Computed values

dysprosium aluminate (DyAlO3) (space group P63/mmc) / r2SCAN meta-GGA / B_0 193 GPa
CoHf2MgNi2Sb3 (space group Cm) / r2SCAN meta-GGA / B_0 126 GPa
CuLa3O (space group Pnma) / r2SCAN meta-GGA / B_0 64 GPa
LiSc3Tc16Zr4 (space group P3m1) / r2SCAN meta-GGA / B_0 209 GPa
BiScO4 (space group Cmmm) / r2SCAN meta-GGA / B_0 166 GPa
O2Zr3 (space group R-3c) / r2SCAN meta-GGA / B_0 189 GPa
Hf2O6Te (space group P21/c) / r2SCAN+D4 / B_0 115 GPa
inverse perovskite strontium lithium hydride / r2SCAN+rVV10 / B_0 46 GPa
Br16Cd3Zn5 (space group C2) / r2SCAN+rVV10 / B_0 14 GPa
B3BeHf2 (space group Fmmm) / r2SCAN meta-GGA / B_0 220 GPa
MgNiO7P2 (space group C2) / r2SCAN+U / B_0 140 GPa
eakerite (Ca2Al2SnSi6O18(OH)2·2H2O) / r2SCAN meta-GGA / B_0 74 GPa